PET-OMAD-S (machine-learned potential) gives a (11-20)-oriented surface of Al4As3GaP2 (R3m, #160) (5.9-Å-thick slab) a surface energy per unit area of 0.87 J/m2.
SevenNet-0 (machine-learned potential) gives a (110)-oriented surface of Au2Mg3Zn (P4/mmm, #123) (11.7-Å-thick slab) a surface energy per unit area of 0.66 J/m2.
HSE06 gives a (001)-oriented surface of F8SiSr2 (C2/m, #12) (13.1-Å-thick slab) a surface energy per unit area of 0.51 J/m2.
HSE06 predicts that a (110)-oriented surface of La3Pd (Cmcm, #63) (11.0-Å-thick slab) (remark: doubtful: it includes the strain energy of another functional's geometry) has a surface energy per unit area of 0.88 J/m2.
BLYP predicts that a (100)-oriented surface of Al3IrLa (I4mm, #107) (10.7-Å-thick slab) (remark: doubtful: it includes the strain energy of another functional's geometry) has a surface energy per unit area of 0.94 J/m2.
HSE06 predicts that a (11-20)-oriented surface of NiS2Te (R-3m, #166) (3.4-Å-thick slab) (remark: doubtful: it includes the strain energy of another functional's geometry) has a surface energy per unit area of 0.23 J/m2.
PBEsol gives a (001)-oriented surface of K3S4W (I-43m, #217) (19.0-Å-thick slab) a surface energy per unit area of 0.23 J/m2.
HSE06 gives the (001) surface of Mn2Pt6Ni (Fmmm) (11.6 Å film) (remark: not the ground state; doubtful: it includes the strain energy of another functional's geometry) a surface energy per unit area of 1.87 J/m2.
LDA predicts that the (010) surface of Sc5BiTe4 (Immm) (8.8 Å film) (remark: doubtful: it includes the strain energy of another functional's geometry) has a surface energy per unit area of 0.57 J/m2.
PBEsol gives a (010)-oriented surface of In3Ir (Pnma, #62) (8.3-Å-thick slab) a surface energy per unit area of 1.00 J/m2.
mBEEF gives a (100)-oriented surface of B2Nb2Ti (P4/mbm, #127) (12.2-Å-thick slab) (remark: doubtful: it includes the strain energy of another functional's geometry) a surface energy per unit area of 3.01 J/m2.
LDA predicts that a (001)-oriented surface of Ge2InKO6 (C2/c, #15) (5.4-Å-thick slab) (remark: doubtful: it includes the strain energy of another functional's geometry) has a surface energy per unit area of 1.16 J/m2.